Computed values

| Compound | Symmetry | Method | Result |
|---|---|---|---|
| Mn3Ir | P4/mmm | r²SCAN | local magnetic moment on Ir 0.14 Bohr magnetons |
| CoAuSn4 | P4/mmm | r²SCAN | local magnetic moment on Co 0.66 Bohr magnetons |
| Cd1 F6 Li1 Ru1 | P-31c | r²SCAN | local magnetic moment on Ru 0.65 Bohr magnetons |
| H1 O7 P2 V1 | P2_1 | r2SCAN+U | local magnetic moment on V 1.51 Bohr magnetons |
| Ca2 O6 Rh1 Ru1 | P2_1/c | r²SCAN | local magnetic moment on Rh 0.21 Bohr magnetons; local magnetic moment on Ru 1.44 Bohr magnetons |
| Mn1 Rh5 | Cmmm | r²SCAN | local magnetic moment on Mn 3.68 Bohr magnetons |
| Ag3 Gd1 P2 S8 | C2/c | r²SCAN | local magnetic moment on Gd 6.98 Bohr magnetons |
| Al1 Ir1 Ru1 V1 | F-43m | r²SCAN | local magnetic moment on V 1.00 Bohr magnetons; local magnetic moment on Ru -0.08 Bohr magnetons |
| Co1 Pt2 | Cmcm | r²SCAN | local magnetic moment on Co 2.25 Bohr magnetons |
| Rb2CeAcS4 | P2/m | r2SCAN+rVV10 | local magnetic moment on Ce 1.00 Bohr magnetons |
| Na1 O8 P2 Pu1 | C2/m | r²SCAN | local magnetic moment on Pu 2.82 Bohr magnetons |
| Cr1 Ga2 V5 | P-4m2 | r²SCAN | local magnetic moment on Cr 2.40 Bohr magnetons |